Computed values

* tetragonal RbLiHgSe2 (I-4m2): r²SCAN+rVV10 mean Bader basin volume V_Bader of Rb 28.4 Å³, mean Bader basin volume V_Bader of Li 3.8 Å³, mean Bader basin volume V_Bader of Hg 26.3 Å³, mean Bader basin volume V_Bader of Se 36.6 Å³